{"formula": "SrZr(PO4)2", "sg": "P-1, no. 2", "case": "V(O) defect, 2i position, fractional coordinates 0.31, 0.9, 0.58", "xc": "r2SCAN with HSE06 band edges", "remark": "further charges may be stable", "zero-phonon line energy E_ZPL for capture of an electron by the defect with charge +1 [eV]": 3.44, "structural relaxation energy after a defect of charge +1 captures an electron [eV]": 1.67, "average vibrational quantum for electron capture by a centre of charge +1 [meV]": 79, "lower limit of the Huang-Rhys parameter for electron capture at q = +1": 21.1, "classical ΔE_b for nonradiative electron capture at charge +1 [eV]": 0.47, "emission maximum assuming radiative electron capture by a center of charge +1 [eV]": 1.77}
{"formula": "Ba3Sb2O6", "sg": "P-1", "case": "(011) surface, ending in Sb over Ba, from the bulk band edges", "xc": "r2SCAN", "E_vac − E_CBM [eV]": 1.1}
{"formula": "alpha-Ti(0001) surface", "sg": "P63/mmc, no. 194", "case": "Ti-terminated, with Ti beneath", "xc": "r2SCAN", "vertical relaxation of surface titanium (negative towards the centre of the slab) [Å]": -0.11}
{"formula": "Rb2AgVS4", "sg": "Fddd", "case": "(010) surface, ending in 2 S over Rb2AgV", "xc": "r2SCAN+rVV10", "offset of occupied surface levels above the VB edge [eV]": 0.51, "depth of empty surface states below the conduction band minimum [eV]": 0.13, "azimuthally averaged tensile surface stress [N/m]": -0.2}